Calculated properties

Formula; Space group; Theory; Remark; Energy of mixing ΔE_mix (reference states: Mg2SiO4 and Zn2SiO4, both in space group Cmc21) [meV atom⁻¹]
Mg3ZnSi2O8; Cm; HSE; doubtful: the cell and its end members may not have kept one structure; 0.439
MgZnSiO4; No. 36; r²SCAN+D4; doubtful: the cell and its end members may not have kept one structure; 1.285
MgZn3Si2O8; No. 8; rigid-ion Morse (force field); doubtful: the cell and its end members may not have kept one structure; 5.644